A pair made of yttrium substituting for lanthanum and germanium substituting for lanthanum in hexagonal lanthanum(III) oxide (P-3m1) (charge 0, spin 1/2, about Cs symmetry, nucleus: La with 7 O at 2.37 to 2.83 Å, 3.87 Å from the atom with the most spin, mean of 2 alike) was studied in PBEsol on HSE06 geometries (remark: this charge is never the stable one; the isotropic part lacks core polarization), where its isotropic ¹³⁹La hyperfine coupling a equals 9.97 MHz and its axial ¹³⁹La hyperfine coupling b (A∥ = a + 2b) equals 1.38 MHz.